According to QSGW, NaCl-type BeS has a computed lowest direct bandgap of 5.518 eV.
According to DFT-HSE06, MgCdTe2 [Pmn21] has a computed lowest direct bandgap of 2.314 eV.
At the B3LYP level, SnSi2 [I-4m2] (-2% biaxial strain in the (001) plane) shows a computed lowest direct bandgap of 1.569 eV.
At the DFT-HSE06 level, ordered Ba0.5Sr0.5SeO3 [R-3, #148] shows a computed lowest direct bandgap of 5.980 eV, a hole effective mass (harmonic mean over directions) of 2.140 m₀, a Voigt–Reuss–Hill shear modulus of 19.16 GPa, a Young's modulus E in the Hill approximation of 50.50 GPa, a c<sub>11</sub> of 96.21 GPa and a c<sub>12</sub> of 42.32 GPa.
At the DFT-HSE06 level, ordered AgAlS0.5Te0.5Se [C2, #5] shows a computed lowest direct bandgap of 2.318 eV.
According to optB88-vdW, GeSc<sub>2</sub>Se<sub>4</sub> [R3m, rhombohedral] (remark: doubtful: the gap is so narrow that the bands may be crossed or inverted) has a computed lowest direct bandgap of 0.752 eV.
At the GLLB-SC level, ZnZrN2 [I-42d] shows a computed lowest direct bandgap of 4.234 eV.
At the GLLB-SC level, ZrCl<sub>4</sub> [I-42m, tetragonal] (4 GPa) shows a computed lowest direct bandgap of 6.603 eV.
According to DFT (LDA), PdNaCsH<sub>2</sub> [I4mm, tetragonal] (ε<sub>biax</sub> = -0.75% in the (001) plane) has a computed lowest direct bandgap of 0.848 eV.
According to GW (G₀W₀@LDA), CsH2I [Pmmn] (+2.4% biaxial strain in the (001) plane) has a computed lowest direct bandgap of 6.568 eV.
According to TPSSh, InAl4BiSb4 (indium aluminum bismuth antimonide) [Cm, #8] has a computed lowest direct bandgap of 1.415 eV.
According to HISS, Ag5H4F [R-3m] has a computed lowest direct bandgap of 1.133 eV.
At the HSE12 level, Al<sub>2</sub>Ga<sub>2</sub>ScN<sub>5</sub> [R3m, rhombohedral] (+1% (0001) biaxial strain, out-of-plane dimension fixed) shows a computed lowest direct bandgap of 4.096 eV, a strain energy E<sub>s</sub> of 3.362 meV/atom and an average in-plane stress (tensile positive) of 4.587 GPa.
According to mTASK, InScRbCsO<sub>4</sub> [P2/m, monoclinic] (at the lattice parameters of CsRbTlInO<sub>4</sub>) has a computed lowest direct bandgap of 4.156 eV.
According to DFT-HSE06, Fr2NbSeCl5 [I4mm] (+3% uniaxial strain along [001]) has a computed lowest direct bandgap of 2.782 eV.
In the lab, unstrained AlAs (zinc blende, F-43m) shows a smallest direct gap of 3.03 eV (300 K). At the WC level, AlAs (strained +3.6% in shear between [001] and [110]) shows a computed lowest direct bandgap of 1.675 eV.
According to DFT-HSE06, Ca<sub>4</sub>LiB<sub>3</sub>N<sub>6</sub> [Im-3m, cubic] has a computed lowest direct bandgap of 4.174 eV.
At the GW (G₀W₀@PBE) level, rock-salt CsF [Fm-3m] (-0.8% uniaxial strain along [001]) shows a computed lowest direct bandgap of 8.570 eV.
At the DFT-r2SCAN level, W<sub>3</sub>Te<sub>5</sub>Se [Cm, monoclinic] shows a computed lowest direct bandgap of 1.141 eV.
Experimentally, unstrained TiSrO3 (Pm-3m) has a smallest direct gap of 3.74 eV (photoelectrolysis quantum efficiency). According to DFT-HSE06, tausonite (TiSrO<sub>3</sub>) (strained +3.38% in shear between [110] and [001]) has a computed lowest direct bandgap of 3.530 eV.
According to DFT-HSE06, Al<sub>4</sub>P<sub>3</sub>As [I-42m, tetragonal] (under uniaxial strain of +2.4% in the [001] direction) has a computed lowest direct bandgap of 2.298 eV.
At the HSEsol level, Ga<sub>6</sub>InAs<sub>5</sub>Sb<sub>2</sub> [Imm2, orthorhombic] shows a computed lowest direct bandgap of 0.579 eV.
According to DFT-HSE06, NbLuO<sub>4</sub> [Pban, orthorhombic] has a computed lowest direct bandgap of 5.303 eV.
According to MS2, SnSiGe<sub>2</sub> [P-4m2, tetragonal] has a computed lowest direct bandgap of 0.497 eV.